First-principles data

compound & symmetry & case & method & remark & result \\
\hline
Ru2PdNi2Si10 & R3m & - & DFT (PBEsol) & - & near-Fermi-level density of states (DOS, window half-width ≈ 0.4 eV) 0.311 states/eV per atom \\
cubic Ba3 O4 Sr1 & Pm$\bar{3}$m, no. 221 & - & PBE0@PBE & - & calculated energy band gap 4.41 eV \\
LiIn & R-3m & - & DFT (PBEsol) & doubtful & average band velocity magnitude at E$_F$ 8.435 10⁵ m/s \\
rhombohedral Ge1 Si1 & R3m, no. 160 & +1% (11$\bar{2}$0) biaxial strain & DFT (PBE) & doubtful & electron effective mass 0.28 mₑ \\
hexagonal Lu1 Te1 & P6$_3$/mmc, no. 194 & - & PBE+D3(BJ) & - & ΔH$_f$ -1.19 eV/atom \\
rhombohedral Ge3 O12 Pb3 W1 & R3, no. 146 & +1% (0001) biaxial strain & DFT (PBEsol) & - & calculated energy band gap 3.68 eV \\
rhombohedral Ga1 In1 N2 & R3m, no. 160 & +2.25% (0001) biaxial strain & DFT (PBEsol) & - & average volume per atom 13.8 Å³ per atom \\
Mg2TiGeO6 & R3 & +1.5% biaxial strain in the (0001) plane, other dimensions held & DFT (PBEsol) & - & strain energy E$_s$ 6.014 meV per atom; mean in-plane stress (negative in compression) 6.720 GPa \\